[PBEsol] Ti2In (P63/mmc, no. 194): frequency of the lowest Γ-point optical mode (negative values denote imaginary frequencies) = 46.80 1/cm
[LDA] tetragonal germanium arsenide: frequency of the lowest Γ-point optical mode (negative values denote imaginary frequencies) = 162.8 1/cm
[GAM] KBe4As3 (P4/mmm, no. 123): frequency of the lowest Γ-point optical mode (negative values denote imaginary frequencies) = -52.87 1/cm
[r2SCAN] PbIrF6 (R-3): frequency of the lowest Γ-point optical mode (negative values denote imaginary frequencies) = 77.51 1/cm
[rVV10] AsTeS2 (P1, no. 1): frequency of the lowest Γ-point optical mode (negative values denote imaginary frequencies) = 41.42 1/cm
[PET-OMat-S+D3(BJ) (machine-learned potential)] KRb2P (Fm-3m): frequency of the lowest Γ-point optical mode (negative values denote imaginary frequencies) = 76.57 1/cm
[PET-OMat-S (machine-learned potential)] Cu2HgGeSSe3 (Cm, no. 8), at 2 GPa: frequency of the lowest Γ-point optical mode (negative values denote imaginary frequencies) = 26.53 1/cm
[HSE06] HfCuRhIn (F-43m, no. 216): frequency of the lowest Γ-point optical mode (negative values denote imaginary frequencies) = 97.94 1/cm
[PET-OMat-S (machine-learned potential)] HgSb2S2Cl2 (C2/m, no. 12) (remark: doubtful: it relaxed to a cell whose proportions differ from the given one's by over 8%): frequency of the lowest Γ-point optical mode (negative values denote imaginary frequencies) = 16.33 1/cm
[PBEsol] Ir3Mg (Cmmm, no. 65): frequency of the lowest Γ-point optical mode (negative values denote imaginary frequencies) = 58.27 1/cm, λ_ep = 0.542, 300 K electron mean free path = 4.724 nm
[PET-OMat-S (machine-learned potential)] Nb2VC3 (P4/mmm, no. 123): frequency of the lowest Γ-point optical mode (negative values denote imaginary frequencies) = 103.8 1/cm
[r2SCAN] wurtzite ZnS (P63mc): frequency of the lowest Γ-point optical mode (negative values denote imaginary frequencies) = 71.91 1/cm, one-third of the trace of the high-frequency dielectric tensor = 5.380, directionally averaged long-wavelength refractive index = 2.320, Δn (n_e − n_o) = 0.024 [experimental value: ZnS (ZnS type): electronic permittivity = 5.07; ZnS (phase not stated): refractive index = 2.37 (mean index); ZnS (wurtzite, P63mc): size of the birefringence = 0.004 (single crystal, at 1400 nm)]
[PBEsol] Pb3SnSTe3 (R3m, no. 160), uniaxial strain ε = -1% along [0001]: frequency of the lowest Γ-point optical mode (negative values denote imaginary frequencies) = 35.01 1/cm
[PBEsol] stannite copper cadmium tin sulfide, uniaxial strain ε = +2.4% along [100]: frequency of the lowest Γ-point optical mode (negative values denote imaginary frequencies) = 57.70 1/cm
[r2SCAN] CaGaAsO (P63mc, no. 186), cell parameters taken from CaAlAsO: frequency of the lowest Γ-point optical mode (negative values denote imaginary frequencies) = 61.47 1/cm
[PBEsol] YZn2Al2 (I4/mmm, no. 139): frequency of the lowest Γ-point optical mode (negative values denote imaginary frequencies) = 101.6 1/cm, basal-plane resistivity due to electron-phonon scattering at 300 K = 10.01 μΩ·cm, c-axis resistivity due to electron-phonon scattering at 300 K = 23.21 μΩ·cm, λ_ep = 0.232, 300 K electron mean free path = 15.93 nm
[PBEsol] MgCd4S2Se3 (R3m, no. 160), uniaxial strain ε = -4.5% along [0001]: frequency of the lowest Γ-point optical mode (negative values denote imaginary frequencies) = 24.38 1/cm
[r²SCAN+D3(BJ)] ZrTe2S6 (C2/m, no. 12), -3% isotropic strain within the (001) plane: frequency of the lowest Γ-point optical mode (negative values denote imaginary frequencies) = -25.74 1/cm
[MACE-MPA-0+D3(BJ) (machine-learned potential)] InGa2TeSe2 (P3m1, no. 156): frequency of the lowest Γ-point optical mode (negative values denote imaginary frequencies) = 17.31 1/cm
[rVV10] FeCoS2 (P-4m2, no. 115), cell parameters taken from MnCoS2: frequency of the lowest Γ-point optical mode (negative values denote imaginary frequencies) = 220.8 1/cm
[HSE06] AgPtCu (P4/nmm, no. 129): frequency of the lowest Γ-point optical mode (negative values denote imaginary frequencies) = 61.48 1/cm
[HSE06] Ni2Bi (Fd-3m, no. 227): frequency of the lowest Γ-point optical mode (negative values denote imaginary frequencies) = 73.97 1/cm
[r²SCAN+D3(BJ)] antifluorite lithium telluride, -1.5% isotropic strain within the (001) plane: frequency of the lowest Γ-point optical mode (negative values denote imaginary frequencies) = 275.3 1/cm, one-third of the trace of the high-frequency dielectric tensor = 4.634, directionally averaged long-wavelength refractive index = 2.153, Δn (n_e − n_o) = 0.011
[PBEsol] SrCoF6 (R-3m, no. 166), +2.25% axial strain along [1-100] at fixed cross-section (remark: doubtful): frequency of the lowest Γ-point optical mode (negative values denote imaginary frequencies) = 20.35 1/cm
[PBEsol] Cd2Mg3S3Se2 (R3m, no. 160): frequency of the lowest Γ-point optical mode (negative values denote imaginary frequencies) = 25.66 1/cm, one-third of the trace of the high-frequency dielectric tensor = 5.310, directionally averaged long-wavelength refractive index = 2.304
[rVV10] Al2C (P-3m1, no. 164): frequency of the lowest Γ-point optical mode (negative values denote imaginary frequencies) = 271.2 1/cm
[HSE06] Mg3MoP4 (Pmn21), +1% uniaxial strain along [100]: frequency of the lowest Γ-point optical mode (negative values denote imaginary frequencies) = 60.05 1/cm
[HISS] gadolinium vanadate (P4/nbm, no. 125), -3% axial strain along [110] at fixed cross-section: frequency of the lowest Γ-point optical mode (negative values denote imaginary frequencies) = 112.9 1/cm
[PBEsol] bromellite (beryllium oxide), [0001], [1-100] shear strain component = +3.6%: frequency of the lowest Γ-point optical mode (negative values denote imaginary frequencies) = 322.7 1/cm, direction-averaged lattice contribution to the thermal conductivity at 300 K = 352.1 W/m-K, 300 K lattice thermal conductivity (LTC) transverse to the c axis = 355.5 W/m-K, c-axis component of the lattice thermal conductivity tensor at 300 K = 345.4 W/m-K, orientation-averaged phonon thermal conductivity at 300 K for isotopically pure material = 359.4 W/m-K [experimental value: unstrained BeO (P63mc): thermal conductivity = 2.2 W/(cm K) (ceramic, 99.5% BeO), thermal conductivity = 220 W/(m K); unstrained BeO (bromellite, P63mc): thermal conductivity = 370 W/(m K) (in the basal plane)]
[HSE06] TiCoCuGa (F-43m, no. 216), at 4 GPa: frequency of the lowest Γ-point optical mode (negative values denote imaginary frequencies) = 105.3 1/cm
[PBEsol] Ca2AgSb (Fm-3m): frequency of the lowest Γ-point optical mode (negative values denote imaginary frequencies) = 64.26 1/cm
[PBEsol] BaMgGa2Al (I-4m2, no. 119): frequency of the lowest Γ-point optical mode (negative values denote imaginary frequencies) = 94.37 1/cm